Computed values

According to rev-vdW-DF2, CNH2 adsorbed on Si-terminated ZrSi2(021) (axes c < a < b) has a net Bader charge on the adsorbate of -1.23 e, a work function change on adsorption (one adsorbate per 0.92 nm²) of -0.66 eV and a highest harmonic wavenumber of the adsorbate of 3411 cm-1.

According to rev-vdW-DF2, Ta(NH2)(HF)F adsorbed on N-terminated ε-TaN(10-11) has a net Bader charge on the adsorbate of 0.50 e, a work function change on adsorption (one adsorbate per 1.12 nm²) of 0.26 eV and a highest harmonic wavenumber of the adsorbate of 3413 cm-1.

According to r2SCAN+rVV10, NiCp2 adsorbed on bare TiN(100) (not dissociated, surface concentration 0.86E14 cm-2) (remark: at best metastable, as a reacted form is lower in r2SCAN+rVV10) has a net Bader charge on the adsorbate of -0.15 e, a work function change on adsorption of 0.07 eV and a magnitude of the adsorbate's Hirshfeld spin moment of 1.66 μB.

According to r2SCAN+rVV10, H2Se adsorbed on Ir(111), with a quarter layer of O in fcc hollows (2×2) (coverage 0.98 per nm², intact) has a net Bader charge on the adsorbate of 0.34 e and a work function change on adsorption of -0.79 eV.